DFT results

Formula  Space group  Functional  Result
Ba2GeO4  Pnma  DFT-r2SCAN  elastic constant C11 69.0 GPa; elastic constant C12 53.3 GPa; elastic constant C13 51.2 GPa; elastic constant C22 99.1 GPa; elastic constant C23 54.2 GPa; elastic constant C33 93.6 GPa
LiY₆Al₅  Cmmm  DFT-r2SCAN  principal EFG component V_zz at the Li site 0.02 ×10²¹ V/m²